Simulation summary

| formula | symmetry | case | theory | remark | result |
|---|---|---|---|---|---|
| CuGeAsS | No. 160 | gallium incorporated on the germanium sublattice (GaGe), site fraction 1/13 | DFT (r2SCAN) | - | density of states within about 0.4 eV of the Fermi level 0.148 states/eV per atom |
| Zr2MnIr2NiAl2 | P-4m2 | - | DFT (r2SCAN) | - | density of states within about 0.4 eV of the Fermi level 0.516 states/eV per atom |
| MgCu2Zn10 | P-1 | - | HISS | - | density of states within about 0.4 eV of the Fermi level 0.261 states/eV per atom |
| Ta3NbV6Si6 | No. 38 | lead incorporated on the vanadium sublattice (Pb(V)) (14-fold site), 16.7% Pb doping | vdW-DF2 | - | density of states within about 0.4 eV of the Fermi level 0.806 states/eV per atom |
| C15 NbCo2 | No. 227 | molybdenum incorporated on the niobium sublattice (MoNb), site fraction 1/8 | DFT (r2SCAN) | - | density of states within about 0.4 eV of the Fermi level 1.461 states/eV per atom |
| Y3ZnGa3Ge2 | No. 157 | neutral vacancy on the yttrium sublattice (VY), 27-atom supercell | DFT (r2SCAN) | - | density of states within about 0.4 eV of the Fermi level 0.339 states/eV per atom |
| Zr4Ti2NbN7 | No. 166 | carbon incorporated on the nitrogen sublattice (CN) (site 3 of 4), 3.57% C doping | DFT (r2SCAN) | doubtful: the cells may differ in a second way, such as a distortion that only some of them made, so their differences needn't come from the stated change | density of states within about 0.4 eV of the Fermi level 0.356 states/eV per atom |
| NbCo4Ni | No. 216 | neutral antisite nickel on the cobalt sublattice (NiCo), 24-atom supercell | DFT (r2SCAN) | - | density of states within about 0.4 eV of the Fermi level 1.034 states/eV per atom; spin polarisation near the Fermi level -57.20 %; net spin moment of the cell 23.38 μB; largest spin moment on one atom 1.790 μB |